First-principles data

Within DFT-r2SCAN, BiInPt2Ti2 [No. 122] is found to have an abs(CQ) for In of 22.3 MHz, a highest NQR transition frequency for In of 3.71 MHz, a principal EFG component Vzz at the Bi site of 4.63 ×10²¹ V/m², an asymmetry parameter of the electric field gradient at Bi of 0.00, an abs(CQ) for Bi of 47.2 MHz and a highest NQR transition frequency for Bi of 7.87 MHz.
Ru4Ti3Hf [No. 47] was studied in DFT-r2SCAN (remark: metallic, and in good metals electrons carry most of the heat), where its bulk-to-shear modulus ratio equals 1.95, its speed of longitudinal sound waves equals 6.11 km s⁻¹, its shear wave velocity equals 3.37 km s⁻¹, its average sound velocity equals 3.76 km s⁻¹, its Debye temperature equals 453 K and its minimum lattice thermal conductivity κ_min equals 1.2 W/m·K.
Within DFT-r2SCAN, MnCuS2 [No. 51] is found to have a small-sphere absorption in water over the 400–700 nm range of 17 μm²/μm³ and a small-sphere absorption in water over the 700–1350 nm range of 11 μm²/μm³.
Within GW (G0W0@HSE06), In8As7P [No. 216] is found to have a theoretical energy band gap of 0.64 eV.
Ru3Co3MgP4 [No. 187] was studied in DFT-r2SCAN, where its PDOS(EF) of cobalt 3d orbitals per eV per atom of Co equals 0.96, its PDOS(EF) of ruthenium 4d orbitals per eV per atom of Ru equals 0.85 and its PDOS(EF) of phosphorus 3p orbitals per eV per atom of P equals 0.14.
Sn3PtLa2 [No. 8] was studied in DFT-r2SCAN, where its per-atom electron population of the occupied Sn(5s) states equals 1.4, its normalized first moment of the occupied Sn 5s projected density of states about EF equals -7.51 eV, its per-atom electron population of the occupied Sn(5p) states equals 2.6 and its normalized first moment of the occupied Sn 5p projected density of states about EF equals -2.74 eV.
cubic antiperovskite SnBa3O was studied in r²SCAN+rVV10, where its bulk-to-shear modulus ratio equals 1.46, its speed of longitudinal sound waves equals 3.79 km s⁻¹, its shear wave velocity equals 2.27 km s⁻¹, its average sound velocity equals 2.51 km s⁻¹, its Debye temperature equals 235 K and its minimum lattice thermal conductivity κ_min equals 0.46 W/m·K.
Within r²SCAN+rVV10, RhNiTe4 [No. 12] is found to have an E_f of -0.35 eV/atom.
C24H34O14 [No. 2] was studied in DFT-HSE06, where its theoretical Eg (direct) equals 5.04 eV and its theoretical energy gap including spin-orbit interaction equals 5.01 eV.
Within DFT-r2SCAN, ZrScY14 [No. 123] is found to have a net magnetization of 0.00 Bohr magnetons per atom.
Within r²SCAN+U, NpNiRa2O6 [No. 225] is found to have an electron DOS mass mde of 8.1 m0, an effective density of states for electrons at T = 300 K of 5.8e+20 cm⁻³, a spacing of the two lowest conduction bands in the spin channel of the CBM of 0.00 eV, an absolute energy difference between the majority- and minority-spin conduction band edges of 0.21 eV, a hole DOS effective mass of 29 m0 and an effective density of states at the valence band edge at 300 K of 4e+21 cm⁻³.
PrBS3 [Pna21] was studied in DFT-r2SCAN, where its bulk modulus K equals 59 GPa.